Simulation summary

Compound, System, Theory, Remark, Result
α-gallium(III) oxide, "arsenic incorporated on the gallium sublattice, charge state +2, free-carrier scattering neglected, defect concentration 1 × 10²⁰ cm⁻³, directionally averaged", r2SCAN + T-matrix and Boltzmann transport, this method missed its lab check on dopants that give free carriers; the defect's scattering is probably a little low, phonon thermal conductivity at 300 K with defect-induced force-constant changes but no mass difference 15.4 W/mK
gaseous PBr, name: phosphorus monobromide, ωB97M-V without VV10//ωB97X-D3(BJ), not checked against measurements, average static electronic dipole polarizability 7.24 Å³
aqueous [SnF(H2O)3]⁺, "distorted seesaw, singlet", ωB97M-V/SMD//B3LYP-D4 with no outer waters, -, Wiberg bond order of the Sn–F bond 0.52; lowest Sn–O(H2O) WBI 0.25; largest Wiberg index between tin and any aqua ligand 0.32
"low-k OSG Si-C hydrolysis (aqueous, ethylenediamine-assisted, cluster model Si(OSiH3)3-CH3)", "explicit solvation by 3 further H2O, 1 mol dm⁻³ etchant, by an associative mechanism", LC-ωPBE-D3(BJ)/SMD//B3LYP-D4, this method missed its lab check, Gibbs free energy barrier at 25 °C (largest rise from the reactants or any preceding minimum) 160.5 kJ mol⁻¹; log10 of the Eyring rate constant per bond (s⁻¹) at 25 °C and 1 M etchant -15.3